formula & system & theory & remark & stable defect charge at E$_{F}$ − E$_{V}$ = 0, with E$_{V}$ that of a-Si$_{3}$N$_{4}$ [e] & stable charge q with the Fermi energy at the amorphous Si$_{3}$N$_{4}$ conduction-band edge [e] \\
\hline
N vacancy near the interface of SiO$_{2}$ on Si$_{3}$N$_{4}$ & 1.1 Å into the amorphous Si3N4 from interface 2, at a site bonded to 3 Si & r²SCAN & one site in one model; shallow levels aren't counted; the defect moves or rebonds away from this site & 1 & -1 \\